Q: What does DFT (r2SCAN) give for Ti8Ge2Sb [C2/m]?
A: The theoretical bandgap is 0.00 eV.

Task: estimate the hybrid DFT (HSE06) result for HgBiKBr6 [P312].
Answer: theoretical bandgap 3.33 eV